DFT-r2SCAN gives BaZnInP<sub>2</sub> (R-3m) a density-of-states mass of the electrons of 0.464 mₑ, an electron mass in the lightest direction of 0.172 mₑ, an electron mass in the heaviest direction of 4.224 mₑ, an electrons' distance to the next band at their edge of 0.64 eV, a density-of-states mass of the holes of 0.322 mₑ and a hole mass in the lightest direction of 0.135 mₑ.

DFT-HSE06 predicts that Sr<sub>2</sub>PdTiO<sub>6</sub> (R-3) has a theoretical least direct gap of 3.46 eV.

DFT-PBEsol predicts that KBa<sub>3</sub>Ge<sub>4</sub> (Pmm2) has a phonon-limited resistivity at 300 K of 108 μΩ cm.

r2SCAN+rVV10 predicts that BaSnP<sub>2</sub>Se<sub>6</sub> (P2<sub>1</sub>) has a largest coupling of a shear thickness vibration of 4.1 %, a largest transverse coefficient e31,f of a clamped film of 0.38 C/m² and a largest harvesting figure e31,f²/ε of 0.9 GPa.

DFT-r2SCAN gives Ba<sub>5</sub>Sb<sub>2</sub>O<sub>2</sub> (P4/mmm) a formation energy of -2.0 eV/atom.

r2SCAN+rVV10 predicts that AgI<sub>2</sub> (P2<sub>1</sub>/c) has a net magnetic moment of 0.0 μB/atom.

DFT-r2SCAN gives Li<sub>3</sub>DySb<sub>2</sub> (P-3m1) (remark: 4f moments left out) a net magnetic moment of 0.0 μB/atom.

r2SCAN+rVV10, averaged at 300 K gives ReGaSi (P4/nmm) a mean hole mass of 0.37 mₑ.

r2SCAN, of the electrons alone, at long wavelengths gives ThSe2 (P4/n) a refractive index of 2.999 and a birefringence of 0.130.

DFT-PBEsol gives LiPd<sub>2</sub>CuH (P4/mmm) a phonon-limited resistivity at 300 K of 8 μΩ cm.

DFT-r2SCAN gives Rb<sub>2</sub>TeI<sub>2</sub>Cl<sub>4</sub> (I4/m) an electronic permittivity of 3.80.

r2SCAN+rVV10 gives NaSbP2S6 (P21) a density of 2.93 g/cm³, an energy above competing phases of 8 meV/atom and a cohesive energy of 3.48 eV/atom.